Computed values

[r²SCAN] Ca2Cd2P3(10-1) surface (C2/m, No. 12): ionization potential (IP) = 3.97 eV
[r²SCAN] Sr2CaAlO4F(111) surface (Fmmm, No. 69): ionization potential (IP) = 5.16 eV
[r²SCAN+rVV10] Ba7B4Se13 (C2/c), (010) surface: ionization potential (IP) = 4.65 eV
[r²SCAN] CaMgO2 (calcium magnesium dioxide) (Pmmn, No. 59), (010) facet: ionization potential (IP) = 4.58 eV
[r²SCAN+rVV10] Ca2Ni3O8(31-1) surface (C2/m, No. 12), spin-paired calculation: ionization potential (IP) = 5.93 eV
[r²SCAN] SiSe (P21/c), (100) surface: ionization potential (IP) = 4.87 eV
[r²SCAN] sperrylite (platinum diarsenide), (100) facet: ionization potential (IP) = 5.26 eV
[r²SCAN] pyrochlore Mn2Sc2O7(211) surface: ionization potential (IP) = 5.78 eV
[r²SCAN] ordered Mg0.75Zn0.25S(11-20) surface (P3m1, No. 156): ionization potential (IP) = 6.45 eV
[r²SCAN+rVV10] SbTe2F6 (P-1), (111) surface: ionization potential (IP) = 7.53 eV
[r²SCAN] Gd2ZrO5 (C2/c), (11-2) surface: ionization potential (IP) = 6.22 eV
[r²SCAN] Sr24Hf5MoO36 (P-3), (2-10) surface: ionization potential (IP) = 1.72 eV
[r²SCAN+rVV10] KBiCu2S3(010) surface (P-1, No. 2): ionization potential (IP) = 4.34 eV
[r²SCAN] delafossite copper(I) aluminate(01-12) surface (R-3m, No. 166): ionization potential (IP) = 4.76 eV
[r²SCAN+rVV10] Ag2CdSnTe4(001) surface (I-42m, No. 121): ionization potential (IP) = 5.20 eV
[r²SCAN+U] CaFe2O4 (monocalcium ferrite) (Cmcm, No. 63), (130) facet: ionization potential (IP) = 4.79 eV